r2SCAN meta-GGA gives Hf3PtC2 (Cmcm) a density ρ of 14.37 g/cm³, a formation energy with respect to competing phases of 103 meV atom⁻¹, a cohesive energy of the solid of 7.69 eV per atom and a density of states at the Fermi level of 0.43 per eV per atom.